DFT results

Calculations on a C atom (bonded to 3 H and N; C-N 1.47 Å) of intact adsorbed (3-dimethylaminopropyl)dimethylindium on pristine am-InGaZnO4 surface (coverage 0.86 per nm²) with HSE06 ΔSCF on r2SCAN+rVV10 geometries (remark: its lab check passed, but had no case like this; one small patch, and a learned potential made the glass; partly dissociated, with a bond stretched by over 18%; at best metastable, as a reacted form is lower) yield a C 1s binding energy (referenced to the vacuum level of the adsorbate-free surface, calibrated to one measured line) of 292.97 eV.